Simulation summary

[r2SCAN meta-GGA] tetragonal Ca3SiO5 [I4/mcm, no. 140]: net magnetic moment μ = 0.00 μB/atom
[r2SCAN+rVV10] orthorhombic Na2CuP [Cmcm, no. 63]: net magnetic moment μ = 0.00 μB/atom
[r2SCAN+rVV10] tetragonal Y4Ga2O [I4/mmm, no. 139]: net magnetic moment μ = 0.00 μB/atom
[r2SCAN meta-GGA] orthorhombic Bi2MgO5 [Pbca, no. 61]: net magnetic moment μ = 0.00 μB/atom
[r2SCAN+rVV10] monoclinic PdAg2Sn4 [C2/m, no. 12]: net magnetic moment μ = 0.00 μB/atom
[vdW-DF3-opt2] Bi4SnTe7 [P-3m1]: net magnetic moment μ = 0.00 μB/atom
[r2SCAN meta-GGA] rhombohedral Ag8RuV7F48 [R-3, no. 148] (remark: the magnetic order is undecided): net magnetic moment μ = 0.05 μB/atom
[r2SCAN meta-GGA] 3R-AgInO2: net magnetic moment μ = 0.00 μB/atom
[r2SCAN+D4] TaS3 [C2/m]: net magnetic moment μ = 0.00 μB/atom
[r2SCAN meta-GGA] rhombohedral SrMg15B144N16 [R3m, no. 160]: net magnetic moment μ = 0.00 μB/atom
[r2SCAN+rVV10] orthorhombic CuGaTeSe [I212121, no. 24]: net magnetic moment μ = 0.00 μB/atom
[r2SCAN meta-GGA] monoclinic BaSrNi [C2/m, no. 12] (remark: the magnetic order is undecided): net magnetic moment μ = 0.00 μB/atom
[rev-vdW-DF2] SbSi15F64 [P-43m] (remark: the magnetic order is undecided): net magnetic moment μ = 0.01 μB/atom
[r2SCAN meta-GGA] cubic Sc3Si [Pm-3m, no. 221]: net magnetic moment μ = 0.63 μB/atom
[r2SCAN meta-GGA] Y2ZrN3 [C2/m]: net magnetic moment μ = 0.00 μB/atom
[r2SCAN meta-GGA] trigonal ThIr2O6 [P-31m, no. 162] (remark: the magnetic order is undecided): net magnetic moment μ = 0.22 μB/atom
[r2SCAN meta-GGA] cubic Ca4AgIn12 [Im-3m, no. 229]: net magnetic moment μ = 0.00 μB/atom
[r2SCAN+rVV10] tetragonal Nb3Au2 [I4/mmm, no. 139]: net magnetic moment μ = 0.00 μB/atom
[r2SCAN meta-GGA] SrCu4Sn2 [I4/mcm]: net magnetic moment μ = 0.00 μB/atom
[r2SCAN meta-GGA] Sr24Hf3SiO32 [Pm-3m]: net magnetic moment μ = 0.00 μB/atom
[r2SCAN meta-GGA] rhombohedral Nb6Ni7 [R-3m, no. 166] (remark: the magnetic order is undecided): net magnetic moment μ = 0.00 μB/atom
[PBE0] rhombohedral Ca7MgZr8(BO3)16 [R-3, no. 148]: net magnetic moment μ = 0.00 μB/atom
[r2SCAN meta-GGA] cubic CsInF3 [Fm-3m, no. 225]: net magnetic moment μ = 0.00 μB/atom
[r2SCAN meta-GGA] tetragonal CsBeP [P4/nmm, no. 129]: net magnetic moment μ = 0.00 μB/atom